With hybrid DFT (HSE06), we obtain for BiGaO3 in P2_1/m a calculated lowest direct bandgap of 4.10 eV.

Calculations on BMn2Tc in Pnma (double counting: fixed, bands: pbesol, kelvin: 600) with PBEsol+DMFT at 600 K with a fixed double counting, paramagnetic yield an energy gap from paramagnetic DMFT of 0.0 eV, an effective mass enhancement from dynamical mean-field theory of 2.47, a DMFT Sommerfeld coefficient C_el/T per formula unit of 33.7 mJ/(mol K²), a largest long-lived local moment of the paramagnet along a single axis from dynamical mean-field theory of 1.19 Bohr magnetons and a largest equal-time local moment ⟨m_z²⟩^(1/2) from dynamical mean-field theory (DMFT) of 2.34 Bohr magnetons.

With DFT (r2SCAN), we obtain for GePt4 in P4/mmm a volume of 16 A^3/atom.

Calculations on Ge2Li2Mo9O24Y2 in R3m with DFT (r2SCAN) yield a magnetic moment per atom of 0.0 μB/atom.

With r²SCAN+U, we obtain for the (010) surface of La4Cr4O11 in P2/c a surface energy of 1.5 J/m².

Calculations on Pd3InAs3 in Cmc21 with r²SCAN+rVV10 yield a crystal density of 8.53 g/cm^3, an E_compound − E_competing phases of 71 meV atom⁻¹ and a density of states at the Fermi energy of 0.30 per eV per atom.

With r²SCAN+U, we obtain for CuLiO2 in C2/m a formation energy from the elements of -1.2 eV per atom.

With DFT (r2SCAN), we obtain for AlCaO2 in I4_1/a a volume of 18 A^3/atom.

Calculations on BaC2W in P1 with r²SCAN+rVV10 yield a crystal density of 7.32 g/cm^3, an E_compound − E_competing phases of 188 meV atom⁻¹, an E_coh per atom of 6.49 eV per atom and a density of states at the Fermi energy of 0.23 per eV per atom.

With DFT (r2SCAN), we obtain for GeO5Zn3 in P2_1/c a volume of 13 A^3/atom.

With DFT (r2SCAN), we obtain for Cu3ZrO5 in P63/mmc a volume of 13 A^3/atom.

Calculations on BaO6SrTaY in Pc with DFT (r2SCAN) yield a magnetic moment per atom of 0.0 μB/atom.